Computed values

crystal; space group; case; functional; result
CrFeCo4Al2; R-3m; (01-18) surface; the study of adsorption in BEEF-vdW (on RPBE's structures); "standard deviation of the hydrogen adsorption energy over the BEEF-vdW ensemble 0.09 eV; BEEF-vdW ensemble standard deviation of the CO adsorption energy 0.12 eV; BEEF-vdW ensemble uncertainty in the adsorption energy difference between H and CO 0.10 eV"
monoclinic Nb6C5; C2/m; (131) surface; the study of adsorption in BEEF-vdW (on RPBE's structures); standard deviation of the hydrogen adsorption energy over the BEEF-vdW ensemble 0.09 eV
Ta5Ga3B; P6_3/mcm; (10-10) surface; the study of adsorption in BEEF-vdW (on RPBE's structures); standard deviation of the hydrogen adsorption energy over the BEEF-vdW ensemble 0.05 eV
Ti4SiN2; Cmcm; (130) surface; the study of adsorption in BEEF-vdW (on RPBE's structures); standard deviation of the hydrogen adsorption energy over the BEEF-vdW ensemble 0.09 eV